Simulation summary

Task: estimate the ωB97X-D3(BJ) result for gaseous BPhCl2⁺ (doublet, cation of: dichloro(phenyl)borane).
Answer: Hirshfeld charge on B 0.18 e, Hirshfeld charge of the Ph ligand 0.81 e, Hirshfeld charge on each Cl atom 0.00 e, Hirshfeld spin population ρ_spin(B) 0.00, Hirshfeld α−β population summed over the C6H5 ligand 1.01 and Hirshfeld spin on each Cl 0.00